Calculated properties

a single layer of SnS-type GeSe (at +4% strain along the zigzag axis with the other axis held, uniform polarization reversal at fixed lattice) was studied in HSE06 on r2SCAN+rVV10 geometries (remark: not checked against measurements; not at this method's own saddle), where its ferroelectric switching barrier equals 330.20 meV per 4-atom cell. monolayer SnS in the SnS-type structure (at +4% strain along the zigzag axis with the other axis held, uniform polarization reversal at fixed lattice) was studied in HSE06 on r2SCAN+rVV10 geometries (remark: not checked against measurements; not at this method's own saddle), where its ferroelectric switching barrier equals 79.01 meV per 4-atom cell.